Calculated properties

Task: estimate the r2SCAN + T-matrix and Boltzmann transport result for an Er-for-Sn substitution in rutile SnO2 (charge state -1, free-carrier scattering neglected, defect concentration 1 × 10²⁰ cm⁻³, directionally averaged) (remark: this method missed its lab check on dopants that give free carriers; the defect's scattering is probably a little low).
Answer: κL (300 K, defect IFC perturbation only) 39.6 W m-1 K-1

Q: What does PBEsol on r2SCAN geometries give for Cu on Ta's site in amorphous TaC (mean over sites) (remark: not checked against measurements; a learned potential made the glass; only 1 site gave a value; sites were chosen for an easy hop of the host's atom)?
A: The vacancy exchange barrier with a neighboring Ta vacancy is 1.14 eV.

Task: estimate the DFT (PBEsol) result for polar orthorhombic (Pca21) HfO2 with Mn on 3.12% of the cation sites and compensating vacancies on 1.56% of the O sites (zero pressure, single Hf31MnO63 SQS realization, lowest switching path found with all atoms free to move independently, 32 f.u.) (remark: not checked against measurements).
Answer: barrier height for polarization switching 54.0 meV per formula unit

Q: What does HSE06 at r2SCAN's lattice give for O in an interstitial position in C (Fd-3m, cubic) (charge 0, C2 symmetry, local vibrational mode: the 2nd highest of 2 found about its light atoms, mostly of atoms other than the defect's O)?
A: The harmonic vibrational wavenumber is 1493 cm^-1.

Task: estimate the ωB97M-V//ωB97X-D3(BJ) result for the gas-phase dissociation Ti(CF3)(OMe)3⁺ → Ti(OMe)3 + CF3⁺ (remark: not checked against measurements).
Answer: ΔE_diss(0 K) 2.61 eV

Q: What does ωB97X-D3(BJ) give for gaseous ScBr⁺ (doublet, cation of: scandium monobromide)?
A: The charge on the Sc atom from Hirshfeld population analysis (HPA) is 1.11 e, the charge on the Br atom from Hirshfeld population analysis (HPA) is -0.11 e, the net Hirshfeld spin population at the Sc site is 1.00 and the net Hirshfeld spin population at the Br site is -0.01.

Task: estimate the ωB97M-V//ωB97X-D3(BJ) result for gaseous 1-C4H8 (name: 1-butene).
Answer: ΔE_relax (cation, neutral geometry → cation geometry) -0.27 eV

Q: What does r2SCAN meta-GGA give for a Ga atom (bonded to 4 O; 2.40 Å from the defect) at interstitial H (charge +1; as a hydroxyl; nearest metals Ga at 2.4 Å, Zn at 2.4 Å, Zn at 2.6 Å, Ga at 3.2 Å and Zn at 3.4 Å) in amorphous In-Ga-Zn-O (In:Ga:Zn = 1:3:6) (remark: such values missed their lab check; a learned potential made the glass; the sign means little, as η is near 1)?
A: The ⁷¹Ga NMR quadrupolar coupling parameter C_Q is 29.2 MHz and the electric field gradient asymmetry parameter is 0.97.

Task: estimate the ωB97M-V/SMD//B3LYP-D4 result for the attack of H3PO4(aq) that breaks the Si–N bond of Si(OH)3-NH2 (a cluster representing silicon nitride) (explicit solvation by 3 further H2O, 1 mol dm⁻³ etchant, by an associative mechanism) (remark: this method missed its lab check).
Answer: E_elec(RC) rel. to isolated reactants -77.5 kJ mol⁻¹, electronic energy ΔE of the first TS (formation of the silicon-oxygen bond) with the isolated reactants as zero -75.2 kJ mol⁻¹, electronic energy of INT (adduct) relative to infinitely separated reactants -113.7 kJ mol⁻¹, ΔE_elec of the Si–N bond-breaking transition state TS2 vs. separated reactants -77.8 kJ mol⁻¹ and electronic energy of the product complex relative to the isolated reactants -145.9 kJ mol⁻¹

Task: estimate the DFT (PBEsol) result for the {100}-microfaceted close-packed step (A step) on the (111) surface of CoSi2 (fluorite phase, average over 6-coordinate Si atoms (bond cutoff 2.76 Å) on the unreconstructed (335) vicinal surface, steps one trilayer high, 11.9 Å wide terraces capped by a full Si–Co–Si trilayer, edge termination favoured by PBEsol at midpoint chemical potentials, Si-rich by 1 atom per repeat compared with crystal and terraces, with minimum coordination 5 at Si).
Answer: outward displacement from the bulk position normal to the vicinal surface -0.09 Å and mean bond strain with respect to the bulk crystal -1.6 %

Task: estimate the B3LYP-D4/C-PCM with no outer waters result for the aqueous [CrCl(H2O)4]⁺ ion (square pyramidal, quintet).
Answer: Cr-Cl distance 2.346 Å, shortest Cr–Ow bond distance 2.075 Å and greatest chromium–oxygen bond length to an aqua ligand 2.367 Å

Task: estimate the HSE06 hybrid DFT result for a Si-for-N substitution in hexagonal GaN (spin magnetic moments of 1 and 0 μB in charge states +4 and +3, respectively, metastable in charge state +4) (remark: it has rearranged away from the named sites; one charge is never the lowest (negative U); the same atoms are lower as another defect; an unsure charge correction; such values missed their lab check).
Answer: free-to-bound emission linewidth at 0 K (electron capture in charge state +4) 0.38 eV

Task: estimate the HISS result for a P-for-Al substitution in α-Al2O3 (R-3c, rhombohedral) (net magnetization 1 μB (q = +1), 0 μB (q = 0)) (remark: one charge is never the lowest (negative U); this method missed its lab check).
Answer: trap level Et − Ev (+/0) 5.06 eV and trap depth Ec − Et (+/0) 4.38 eV

Q: What does PBEsol on HSE06 geometries give for the complex formed by the Al vacancy and H in an interstitial position in wurtzite AlN (P63mc, hexagonal) (charge 0, spin 1, about Cs symmetry, nucleus: Al with 4 N at 1.87 to 1.89 Å, 1.87 Å from the atom with the most spin, mean of 2 alike, the higher in isotropic coupling's size of 2 such)?
A: The ²⁷Al CQ is 2.53 MHz and the spin-up minus spin-down electron count in the atom's Voronoi cell is 0.002 electrons.

Q: What does r2SCAN meta-GGA give for an O atom (bonded to 3 In and 1 Ga; 3.36 Å from the defect) at interstitial H (charge -1; as a hydroxyl; nearest metals In at 2.4 Å, In at 2.5 Å, In at 2.8 Å, In at 2.9 Å and In at 2.9 Å) in amorphous In-Ga-Zn-O (In:Ga:Zn = 4:1:1) (remark: such values missed their lab check; a learned potential made the glass; it may ionize in a larger cell; metals trap two of the electrons, and in HSE06 such forms are almost never as stable as charge +1; includes a lasting rearrangement of the glass)?
A: The NQCC C_Q for ¹⁷O is 1.15 MHz and the electric field gradient asymmetry parameter is 0.88.

Q: What does PW6B95-D3(BJ)//ωB97X-D3(BJ) give for gas-phase ligand exchange between HfF4 and Zn(C2H5)2 to form Hf(C2H5)F3 and Zn(C2H5)F (remark: not checked against measurements)?
A: The enthalpy of reaction at 298 K is 95.9 kJ mol⁻¹.

Q: What does HSE06 hybrid DFT give for Ag in an interstitial position in 4H-SiC (P63mc, hexagonal) (spin magnetic moments of 1 and 0 μB in charge states +2 and +1, respectively, metastable in charge state +1) (remark: such energies were too low in their lab check)?
A: The vertical transition energy for radiative electron capture, initial charge state +2 is 2.27 eV, the vertical photoionisation energy for electron release from charge state +1 is 2.87 eV, the Eem for hole capture at q = +1 (vertical, if radiative) is 0.27 eV and the vertical optical ionization energy, hole to the valence band, initial charge state +2 is 0.87 eV.

Q: What does DFT (PBEsol) give for anatase TiO2 with 1 Ba for Ti and 1 O vacancy in 16 formula units (lowest arrangement found, stress-free, space group P1, the ideal anatase cell's axes a ≤ b, single domain at 0 K and fixed strain) (remark: the same calculation in r2SCAN+rVV10 missed its lab check; the anatase cell is partly reconstructed; functionals disagree on whether it's polar; the cell is polar, so this may be a frozen ferroelectric's response)?
A: The mean static dielectric constant ε0 is 50.0, the static εr (E ∥ a) is 66.4, the static permittivity in the b direction is 54.8 and the c-axis static dielectric constant is 28.9.

Q: What does ωB97M-V/SMD//B3LYP-D4 with 12 explicit outer waters plus a DLPNO-CCSD(T) correction found without them give for the aqueous complexation reaction [In(NH3)4(H2O)2]3+ + NH3 = [In(NH3)5(H2O)]3+ + H2O (remark: the same calculation in ωB97M-V/SMD missed its lab check; the method's mean absolute error on like measurements is 2.3 log units)?
A: The log10 K_assoc at T = 25 °C is 2.8.

Task: estimate the detailed balance with unit sticking on r2SCAN+rVV10//rev-vdW-DF2 result for cyclo[C(CH3)CH2CH2CH2CH2CH] adsorbed on Mo(110) (remark: the same calculation in rev-vdW-DF2 missed its lab check on binding energies).
Answer: common logarithm of the desorption rate coefficient k_des in s⁻¹ at 200 °C -1.0, common logarithm of the desorption rate coefficient k_des in s⁻¹ at 300 °C 2.4 and common logarithm of the desorption rate coefficient k_des in s⁻¹ at 400 °C 4.8

Task: estimate the LAK ΔSCF on r2SCAN geometries result for an O atom (neighbours Ga at 1.88 Å (which has 5 O), Ga at 2.02 Å (5 O), In at 2.20 Å (6 O), In at 2.23 Å (5 O)) in amorphous indium-gallium oxide (1:1 In:Ga) (quenched sample no. 2, free of defects) (remark: not checked against measurements; a learned potential made the glass).
Answer: ΔBE(O 1s) relative to the O mean in the defect-free film 0.19 eV

Q: What does r2SCAN ΔSCF on r2SCAN+rVV10 geometries give for a surface O atom (bonded to Si, and to Mo of the adsorbate; 0.3 Å below the adsorbate-free surface's top heavy atom) beside the adsorbed product of the step O-MoCl3(OH)* + H2O → O-MoCl2(OH)2* + HCl (earlier: MoCl5 binds at O-H and loses Cl as HCl, then H2O replaces the grafted group's Cl with OH, releasing HCl) on α-cristobalite SiO2(101) with 4.9 single silanols per nm² (coverage 0.61 per nm²) (remark: its lab check passed, but had no case like this; the product may have lower forms)?
A: The O 1s binding energy (referenced to the vacuum level of the adsorbate-free surface, calibrated to one measured line) is 538.25 eV, the XPS chemical shift of O 1s from the substrate component is 0.28 eV, the O 1s core-level shift excluding final-state screening, relative to the same line of the substrate is 1.34 eV and the screening component of the substrate-referenced oxygen 1s binding-energy shift is -1.06 eV.

Task: estimate the HSE06 on r2SCAN+rVV10 geometries result for monoclinic (P21/c) Hf0.5Zr0.5O2 (clamped to the polar phase's (001) plane at +2% biaxial strain, in its own lowest orientation, one quasi-random Hf16Zr16O64 cell) (remark: not checked against measurements).
Answer: highest occupied energy level vs. that of the ferroelectric Pca2_1 film, aligned on the anions 0.07 eV and conduction-band offset relative to the polar Pca21 film (anion-aligned) -0.23 eV

Q: What does dielectric-dependent range-separated hybrid r2SCAN give for aluminum ad-atom on a free-standing InSe sheet one layer thick (remark: a charge is only barely stable)?
A: The favored charge state with the Fermi energy at the gap centre is 1 e, the most positive thermodynamically stable charge is 2 e and the most negative stable charge state is -1 e.

Task: estimate the transition-state theory on HSE06-D3(BJ)//r2SCAN+rVV10 result for the reaction Cl* + SiH4 → H* + SiH3Cl on Cl/Si0.5Ge0.5(100)-(2×1) (two Cl per dimer, one on each atom) (1.22 nm² periodic slab, gas held at 10 Pa) (remark: r2SCAN+rVV10 missed its lab check on sticking probabilities; one random arrangement of the alloy).
Answer: Arrhenius activation energy of the surface reaction starting from the adsorbed state at 250 °C 1.26 eV, lg(k/s⁻¹) for the reaction starting from the adsorbed state, 250 °C -1.5, log10 of the backward rate constant (s⁻¹) at 250 °C -0.2 and decadic logarithm of the reaction probability per incident molecule at 250 °C -13.9

Task: estimate the CCSD(T)//PBE0-D3(BJ) result for the gas-phase reaction InMe2(dmp) + HF → InMeF(dmp) + CH4 (dmp: 3-dimethylaminopropyl) (remark: not checked against measurements; the barrier from the reactants' complex may be much higher).
Answer: one-step activation enthalpy at 298 K relative to the separated reactants 26.6 kJ mol⁻¹

Q: What does r2SCAN+rVV10//rev-vdW-DF2 give for Al(CH3)3 adsorbed on Al-terminated RuAl(100) precovered with 1.2 (EtCp) per nm² (1.61 nm² cell) (remark: the same calculation in rev-vdW-DF2 missed its lab check on clean surfaces; the search may have missed a lower arrangement of the layer; the clean surface's cell may differ in width)?
A: The coverage-induced change in adsorption energy from the clean surface (positive if weaker) is 0.25 eV.

Task: estimate the LAK on r2SCAN geometries result for an In atom (bonded to 5 O at 2.07 to 2.23 Å) in amorphous In-Ga-Zn-O (In:Ga:Zn = 2:1:3) (quenched sample no. 2, free of defects) (remark: such values missed their lab check, which had only other elements; a learned potential made the glass).
Answer: C_Q (e²qQ/h) of ¹¹⁵In 361 MHz

Q: What does LAK ΔSCF on r2SCAN geometries give for an In atom (with a share of the trapped electrons; neighbours O at 2.15 and 2.28 Å; nearest metal In at 3.42 Å; 3.87 Å from the defect) at an O vacancy holding one H (charge -1; as H on metal; the missing O was bonded to 1 Ga and 2 Zn; nearest metals Ga at 1.8 Å, Zn at 2.3 Å, Zn at 2.7 Å, In at 3.1 Å and Ga at 3.8 Å) in amorphous InGaZnO4 of low density (4.75 g/cm³) (remark: not checked against measurements; a learned potential made the glass; metals trap two of the electrons, and in HSE06 such forms are almost never as stable as charge +1; without the cell's charged background, about 0.2 eV higher per unit of positive charge)?
A: The ΔBE(In 3d) relative to the In mean in the defect-free film is -0.28 eV.

Q: What does r2SCAN meta-GGA give for Ge_i in amorphous Ta36Si14N50 (relaxed from the largest voids, site-averaged) (remark: a learned potential made the glass)?
A: The QTAIM charge of Ge at the equilibrium position is 0.24 e, the Bader volume of Ge at its equilibrium site is 16.4 Å3, the magnetic moment of Ge at rest is 0.0 μ_B and the dNN of Ge at its relaxed site is 1.96 Å.

Q: What does DFT (PBEsol) give for monoclinic (P21/c) HfO2 with Er on 6.25% of the cation sites and compensating vacancies on 1.56% of the O sites (clamped to the polar phase's (111) plane at -2% biaxial strain, in its own lowest orientation, one quasi-random Hf30Er2O63 cell) (remark: not checked against measurements; the monoclinic phase is strongly distorted)?
A: The shortest pseudocubic lattice parameter is 5.055 Å, the intermediate-length cell edge in the pseudocubic setting is 5.140 Å and the longest pseudocubic lattice parameter is 5.320 Å.

Task: estimate the rev-vdW-DF2 result for Ti(C5H5)Cl3 (solid) (molecular crystal, SG P21/m, 2 f.u./primitive cell) (remark: this method missed its lab check on differences between like compounds; this functional's sublimation energies depend on the pseudopotentials).
Answer: static sublimation energy without vibrational contributions 89.2 kJ mol⁻¹, heat of sublimation at 298 K 83.6 kJ mol⁻¹, negative of the intermolecular contribution to the lattice energy (−U_inter) 90.3 kJ mol⁻¹ and ΔE_intra (crystal conformation → relaxed gas-phase conformation) -1.1 kJ mol⁻¹